Calculated properties

crystal  symmetry  case  theory  remark  result
Cs₄Sb₂O₅  Cm  -  LAK  -  atomic volume 27.7 Å3/atom
Mo₆CoRh  Pm3̄  -  BLYP  -  total magnetic moment per atom 0.20 μB/atom
PdTl2  I4/mcm  (101) surface, 6.5 Å film  DFT-HSE06  -  near-Fermi-level density of states (DOS, window half-width ≈ 0.2 eV) 0.410 states/eV per atom
TaMoCuAl8  Cm  neutral Al vacancy (next to 8 Al, 2 Cu and 2 Ta), 33-atom cell, from the pure elements  r2SCAN+SOC  doubtful: it includes the strain energy of another functional's geometry  energy of formation 1.62 eV
Ta₂MoCo (110)  P4/mmm  8.9 Å film  DFT-PBEsol  -  calculated VBM–CBM gap 0.00 eV
CdZn₂SeTe₂  I4̄m2  -  Stillinger-Weber (force field)  -  modulus of rigidity (Hill average) 23.84 GPa; isotropic Young's modulus in the Voigt–Reuss–Hill (VRH) scheme 62.60 GPa; elastic tensor component C11 81.69 GPa; elastic tensor component C12 36.21 GPa; elastic tensor component C13 46.01 GPa; elastic tensor component C33 84.58 GPa
FrGaS₂ (100)  C2/c  10.3 Å film  DFT-HSE06  -  surface energy 0.19 J/m^2
MnFeB₃ (001)  Cmcm  7.4 Å film  r2SCAN+rVV10  -  near-Fermi-level density of states (DOS, window half-width ≈ 0.2 eV) 0.366 states/eV per atom; spin polarisation in the vicinity of the Fermi level -41.15 %; highest spin magnetic moment among all atomic sites 2.903 μB
Ru₂SbAsS₂  P2₁  -  DFT-r2SCAN  -  effective mass of electrons 1.00 m_0
CaAuInGa (110)  Cmc2₁  8.3 Å film  DFT-PBEsol  -  work function 3.08 eV
CoCu2Al4  C2/m  (100) surface, 12.5 Å film  DFT (LDA)  doubtful: it includes the strain energy of another functional's geometry  surface energy 1.32 J/m^2
Cu₂HgSiS₄  Pmn2₁  Ru-on-Cu substitution, 1 in 8  MS-B86bl  -  net spin magnetization integrated over the cell 3 μB; highest spin magnetic moment among all atomic sites 1.933 μB